Simulation summary

DD-PBE0 on HSE06 geometries gives a defect pair of zirconium-site scandium and zirconium-site scandium (Sc_Zr–Sc_Zr) in baddeleyite (ZrO₂) (charge -1, spin 1/2, about C1 symmetry, nucleus: O with 2 Zr at 2.04 to 2.13 Å and 1 Sc at 2.06 Å, 2.84 Å from the atom with the most spin) (remark: this charge is never the stable one) an isotropic ¹⁷O hyperfine coupling a of -6.26 MHz, an axial ¹⁷O hyperfine coupling b (A∥ = a + 2b) of -6.39 MHz, a quadrupole coupling eQVzz/h of ¹⁷O of -0.93 MHz and a net spin on the atom (in its Voronoi cell) of 0.037 electrons.

DD-PBE0 on HSE06 geometries predicts that a defect pair of oxygen-site nitrogen and silicon-site hafnium (N_O–Hf_Si) in α-quartz SiO₂ (#154) (charge +1, spin 1, about C1 symmetry, nucleus: O with 1 Si at 1.61 Å and 1 Hf at 1.91 Å, 2.78 Å from the atom with the most spin) has an isotropic ¹⁷O hyperfine coupling a of -4.69 MHz, an axial ¹⁷O hyperfine coupling b (A∥ = a + 2b) of -1.59 MHz, a quadrupole coupling eQVzz/h of ¹⁷O of -2.73 MHz and a net spin on the atom (in its Voronoi cell) of 0.017 electrons.

DD-PBE0 on HSE06 geometries gives hafnium-site silver (Ag_Hf) in monoclinic HfO₂ (charge 0, spin 1/2, about C1 symmetry, nucleus: O with 3 Hf at 2.06 to 2.16 Å and 1 O at 2.36 Å, 2.36 Å from the atom with the most spin) an isotropic ¹⁷O hyperfine coupling a of -33.5 MHz, an axial ¹⁷O hyperfine coupling b (A∥ = a + 2b) of -31.2 MHz, a quadrupole coupling eQVzz/h of ¹⁷O of -2.49 MHz and a net spin on the atom (in its Voronoi cell) of 0.185 electrons.

PBEsol on HSE06 geometries gives a defect pair of a vacant aluminum site and aluminum-site gallium (Va_Al–Ga_Al) in α-Al₂O₃ (#167) (charge -1, spin 1, about C1 symmetry, nucleus: O with 3 Al at 1.87 to 1.99 Å, 7.0 Å from the atom with the most spin) an isotropic ¹⁷O hyperfine coupling a of -12.7 MHz, an axial ¹⁷O hyperfine coupling b (A∥ = a + 2b) of -43.0 MHz, a quadrupole coupling eQVzz/h of ¹⁷O of -7.90 MHz and a net spin on the atom (in its Voronoi cell) of 0.560 electrons.

DD-PBE0 on HSE06 geometries predicts that K on Zn's site in B4 ZnO (charge 0, spin 1/2, about Cs symmetry, nucleus: O with 4 Zn at 1.93 to 1.99 Å, 2.85 Å from the atom with the most spin, mean of 2 alike) has an isotropic ¹⁷O hyperfine coupling a of -3.94 MHz, an axial ¹⁷O hyperfine coupling b (A∥ = a + 2b) of -8.04 MHz, a quadrupole coupling eQVzz/h of ¹⁷O of -0.50 MHz and a net spin on the atom (in its Voronoi cell) of 0.044 electrons.

PBEsol on HSE06 geometries gives hafnium-site rhodium (Rh_Hf) in ordered Hf₀.₅Zr₀.₅O₂ (#7) (polar orthorhombic phase, Hf and Zr in alternate (001) planes, charge 0, spin 1/2, about C1 symmetry, nucleus: O with 1 Rh at 1.98 Å, 1 Zr at 2.21 Å and 1 Hf at 2.22 Å, 1.98 Å from the atom with the most spin) an isotropic ¹⁷O hyperfine coupling a of -5.77 MHz, an axial ¹⁷O hyperfine coupling b (A∥ = a + 2b) of -20.4 MHz, a quadrupole coupling eQVzz/h of ¹⁷O of -5.07 MHz and a net spin on the atom (in its Voronoi cell) of 0.132 electrons.

HSE06 gives gallium-site cadmium (Cd_Ga) in monoclinic Ga₂O₃ (charge 0, spin 1/2, on the Ga site with 6 O at a mean 2.00 Å, about C1 symmetry, nucleus: O with 3 Ga at 1.86 to 2.07 Å and 1 Cd at 2.21 Å, 4.35 Å from the atom with the most spin) an isotropic ¹⁷O hyperfine coupling a of -24.3 MHz, an axial ¹⁷O hyperfine coupling b (A∥ = a + 2b) of -18.9 MHz, a quadrupole coupling eQVzz/h of ¹⁷O of -2.27 MHz, a field-gradient asymmetry η of 0.23, a net spin on the atom (in its Voronoi cell) of 0.111 electrons and a net s spin on the atom (in its PAW sphere) of 0.004 electrons.